formula & space group & case & method & remark & result \\
\hline
rutile germanium(IV) oxide & - & Ge-site Cu (Cu$_{\mathrm{Ge}}$), charge 0, spin 3/2, about Cs symmetry, nucleus: O with 2 Ge at 1.97 to 2.02 Å and 1 Cu at 1.98 Å, 1.98 Å from the atom with the most spin & PBEsol on HSE06 geometries & not a gapped ground state in this method & isotropic hyperfine interaction with the oxygen-17 nucleus -19.0 MHz; axial component of the ¹⁷O hyperfine tensor, (A∥ − A$_{iso}$)/2 -10.4 MHz; C$_Q$(¹⁷O) 1.89 MHz; spin-up minus spin-down electron count in the atom's Voronoi cell 0.502 electrons \\
α-aluminum(III) oxide & - & interstitial Ag (Ag$_{\mathrm{i}}$), charge 0, spin 1/2, about C3 symmetry, nucleus: O with 4 Al at 1.80 to 2.00 Å, 4.42 Å from the atom with the most spin, mean of 3 alike & DD-PBE0 on HSE06 geometries & this charge is never the stable one & isotropic hyperfine interaction with the oxygen-17 nucleus -7.88 MHz; axial component of the ¹⁷O hyperfine tensor, (A∥ − A$_{iso}$)/2 -0.64 MHz; C$_Q$(¹⁷O) -2.35 MHz; spin-up minus spin-down electron count in the atom's Voronoi cell 0.004 electrons \\
baddeleyite-type hafnium(IV) oxide & - & Cu–Zr defect pair (Cu$_{\mathrm{i}}$–Zr$_{\mathrm{Hf}}$), charge 0, spin 1/2, about C1 symmetry, nucleus: O with 3 Hf at 2.10 to 2.29 Å, 1 Cu at 2.19 Å and 1 Zr at 2.24 Å, 2.24 Å from the atom with the most spin & HSE06 hybrid DFT & this charge is never the stable one & isotropic hyperfine interaction with the oxygen-17 nucleus -40.8 MHz; axial component of the ¹⁷O hyperfine tensor, (A∥ − A$_{iso}$)/2 -10.0 MHz; C$_Q$(¹⁷O) 1.29 MHz; EFG asymmetry (V$_{xx}$ − V$_{yy}$)/V$_{zz}$ 0.52; spin-up minus spin-down electron count in the atom's Voronoi cell 0.071 electrons; s contribution to the site's PAW-sphere spin magnetisation 0.005 electrons \\
monoclinic gallium sesquioxide & - & Li–Be defect pair (Li$_{\mathrm{i}}$–Be$_{\mathrm{Ga}}$), charge +1, spin 1/2, on the Ga site with 4 O at a mean 1.84 Å, about Cs symmetry, nucleus: O with 4 Ga at 1.89 to 2.11 Å, 2.63 Å from the atom with the most spin, mean of 2 alike & r²SCAN on HSE06 geometries & in a test radical the isotropic part was over 25% off the all-electron value & isotropic hyperfine interaction with the oxygen-17 nucleus -7.58 MHz; axial component of the ¹⁷O hyperfine tensor, (A∥ − A$_{iso}$)/2 -8.96 MHz \\
monoclinic zirconium(IV) oxide & - & C–Al defect pair (C$_{\mathrm{O}}$–Al$_{\mathrm{Zr}}$), charge 0, spin 1/2, on the O site with 3 Zr at a mean 2.09 Å, about C1 symmetry, nucleus: O with 3 Zr at 2.10 to 2.19 Å, 2.76 Å from the atom with the most spin & DD-PBE0 on HSE06 geometries & this charge is never the stable one & isotropic hyperfine interaction with the oxygen-17 nucleus -13.5 MHz; axial component of the ¹⁷O hyperfine tensor, (A∥ − A$_{iso}$)/2 -5.42 MHz; C$_Q$(¹⁷O) 0.64 MHz; spin-up minus spin-down electron count in the atom's Voronoi cell 0.036 electrons \\
antiferrodistortive strontium titanium trioxide & - & Ti-site Ir (Ir$_{\mathrm{Ti}}$), charge +2, spin 3/2, about C1 symmetry, nucleus: O with 1 Ir at 1.89 Å, 1 Ti at 2.13 Å and 2 Sr at 2.72 to 2.76 Å, 1.89 Å from the atom with the most spin & DD-PBE0 on HSE06 geometries & some of the distortion may be the host's own & isotropic hyperfine interaction with the oxygen-17 nucleus -4.68 MHz; axial component of the ¹⁷O hyperfine tensor, (A∥ − A$_{iso}$)/2 6.56 MHz; C$_Q$(¹⁷O) -4.99 MHz; spin-up minus spin-down electron count in the atom's Voronoi cell 0.236 electrons \\
hafnium zirconate & #7 & Si–Al defect pair (Si$_{\mathrm{Hf}}$–Al$_{\mathrm{Zr}}$), polar orthorhombic phase, Hf and Zr in alternate (001) planes, charge 0, spin 1/2, about C1 symmetry, nucleus: O with 1 Si at 1.86 Å, 1 Hf at 2.10 Å and 1 Zr at 2.25 Å, 2.23 Å from the atom with the most spin & r²SCAN on HSE06 geometries & a lower, rearranged state exists; in a test radical the isotropic part was over 25% off the all-electron value & isotropic hyperfine interaction with the oxygen-17 nucleus -59.2 MHz; axial component of the ¹⁷O hyperfine tensor, (A∥ − A$_{iso}$)/2 -42.7 MHz \\
anatase (titanium(IV) oxide) & - & Ti-site Cr (Cr$_{\mathrm{Ti}}$), charge +2, spin 1, about Cs symmetry, nucleus: O with 1 Cr at 2.01 Å and 2 Ti at 2.13 to 2.24 Å, 2.01 Å from the atom with the most spin & DD-PBE0 on HSE06 geometries & a lower, rearranged state exists; the ground state is unsure & isotropic hyperfine interaction with the oxygen-17 nucleus -22.4 MHz; axial component of the ¹⁷O hyperfine tensor, (A∥ − A$_{iso}$)/2 -62.5 MHz; C$_Q$(¹⁷O) -12.8 MHz; spin-up minus spin-down electron count in the atom's Voronoi cell 0.839 electrons \\
HfSiO4 & I41/amd & Si on Hf's site next to a vacancy of Hf, charge 0, spin 1, about C1 symmetry, nucleus: O with 1 Si at 1.62 Å and 2 Hf at 2.12 to 2.34 Å, 5.22 Å from the atom with the most spin & HSE06 hybrid DFT & - & isotropic hyperfine interaction with the oxygen-17 nucleus -3.07 MHz; axial component of the ¹⁷O hyperfine tensor, (A∥ − A$_{iso}$)/2 -2.61 MHz; C$_Q$(¹⁷O) 3.32 MHz; EFG asymmetry (V$_{xx}$ − V$_{yy}$)/V$_{zz}$ 0.73; spin-up minus spin-down electron count in the atom's Voronoi cell 0.027 electrons; s contribution to the site's PAW-sphere spin magnetisation 0.001 electrons \\
magnesium monoxide & - & B–B defect pair (B$_{\mathrm{Mg}}$–B$_{\mathrm{Mg}}$), charge +1, spin 1/2, about C2 symmetry, nucleus: O with 6 Mg at 2.01 to 2.13 Å, 4.05 Å from the atom with the most spin, mean of 2 alike & HSE06 hybrid DFT & this charge is never the stable one & isotropic hyperfine interaction with the oxygen-17 nucleus -1.20 MHz; axial component of the ¹⁷O hyperfine tensor, (A∥ − A$_{iso}$)/2 -0.34 MHz; C$_Q$(¹⁷O) -0.27 MHz; EFG asymmetry (V$_{xx}$ − V$_{yy}$)/V$_{zz}$ 0.59; spin-up minus spin-down electron count in the atom's Voronoi cell 0.002 electrons; local p-channel spin population (PAW-sphere projection) 0.001 electrons \\
bixbyite In2O3 & Ia-3 & Zr on In's site next to a vacancy of In, charge -1, spin 1/2, on the In site with 6 O at a mean 2.18 Å and the In site with 6 O at a mean 2.19 Å, about C1 symmetry, nucleus: O with 3 In at 2.16 to 2.30 Å, with the most spin & PBEsol on HSE06 geometries & this charge is never the stable one & isotropic hyperfine interaction with the oxygen-17 nucleus -20.0 MHz; axial component of the ¹⁷O hyperfine tensor, (A∥ − A$_{iso}$)/2 -87.6 MHz; C$_Q$(¹⁷O) -8.06 MHz; spin-up minus spin-down electron count in the atom's Voronoi cell 0.611 electrons \\
zinc monoxide & - & Zn-site Pd (Pd$_{\mathrm{Zn}}$), charge 0, spin 1, about Cs symmetry, nucleus: O with 4 Zn at 1.98 to 2.00 Å, 3.06 Å from the atom with the most spin & DD-PBE0 on HSE06 geometries & - & isotropic hyperfine interaction with the oxygen-17 nucleus -5.35 MHz; axial component of the ¹⁷O hyperfine tensor, (A∥ − A$_{iso}$)/2 -1.33 MHz; C$_Q$(¹⁷O) 0.23 MHz; spin-up minus spin-down electron count in the atom's Voronoi cell 0.017 electrons \\
cubic yttrium sesquioxide & - & Y-site Ti (Ti$_{\mathrm{Y}}$), charge 0, spin 1/2, on the Y site with 6 O at a mean 2.28 Å, about S6 symmetry, nucleus: O with 1 Ti at 2.15 Å and 3 Y at 2.28 to 2.32 Å, 2.15 Å from the atom with the most spin, mean of 6 alike & PBEsol on HSE06 geometries & - & isotropic hyperfine interaction with the oxygen-17 nucleus 1.35 MHz; axial component of the ¹⁷O hyperfine tensor, (A∥ − A$_{iso}$)/2 -2.15 MHz; C$_Q$(¹⁷O) -1.44 MHz; spin-up minus spin-down electron count in the atom's Voronoi cell 0.016 electrons \\
ZrSiO4 & I41/amd & vacancy of O next to interstitial H, charge 0, spin 1/2, about Cs symmetry, nucleus: O with 1 Si at 1.62 Å and 2 Zr at 2.12 to 2.25 Å, 4.42 Å from the atom with the most spin, mean of 2 alike & DD-PBE0 on HSE06 geometries & this charge is never the stable one & isotropic hyperfine interaction with the oxygen-17 nucleus -15.7 MHz; axial component of the ¹⁷O hyperfine tensor, (A∥ − A$_{iso}$)/2 -1.75 MHz; spin-up minus spin-down electron count in the atom's Voronoi cell 0.011 electrons \\